Calculated properties

low-density amorphous InGaZnO4 (5.53 g/cm³), Ga atom (bonded to 4 O; 3.50 Å from the defect) at an O vacancy holding one H (charge +1; as H on metal; the missing O was bonded to 1 In, 1 Ga and 2 Zn; nearest metals Ga at 1.9 Å, Zn at 2.0 Å, In at 2.3 Å, Zn at 2.6 Å and Ga at 3.5 Å) | HSE06 on r²SCAN geometries (remark: such values missed their lab check; a learned potential made the glass) | C_Q (e²qQ/h) of ⁷¹Ga 13.0 MHz
freestanding 2H-MoS2 (monolayer, 4% biaxial tensile strain) with one adsorbed Au atom | rev-vdW-DF2 | favored charge state with the Fermi energy at the gap centre 0.00 e
Ir(111) slab, initially bare, with Cl surface coverage of 1.3 atoms per square nanometre, A = 0.76 nm² per surface cell | r²SCAN+rVV10 (remark: from a provisional projection) | initial-state average ICOHP of the back bonds to Ir left unbroken, for surface Ir that gains 1 added Cl neighbours -1.53 eV | post-modification mean ICOHP of surviving Ir-Ir back bonds at surface Ir bonded to 1 added Cl -1.44 eV
single Cu adatom on W(110) with Zr in a quarter of its top layer | r²SCAN+rVV10 (remark: this method missed its lab check on metal adatoms; the added element's arrangement is assumed) | energy of adsorption from the free atom (negative for stable adsorption) -4.032 eV